Simulation summary

With DFT-PBEsol, we obtain for ZrAu [P4/mmm] a density of electronic states g(E) within roughly 0.2 eV on either side of the Fermi level of 1.057 states/eV per atom, a mean Fermi velocity ⟨v_F⟩ of 5.352 10⁵ m/s, a Drude plasma energy ħω_p averaged over directions of 7.121 eV, a Drude ħω_p (ab-plane component) of 7.456 eV, a bare c-axis plasma frequency ω_p,c of 6.399 eV and a product of resistivity and electron mean free path, averaged over directions of 6.136 10⁻¹⁶ Ω m².

With DFT (r2SCAN), we obtain for ZrTi2CuO [I4/mcm] a density of electronic states g(E) within roughly 0.2 eV on either side of the Fermi level of 0.845 states/eV per atom.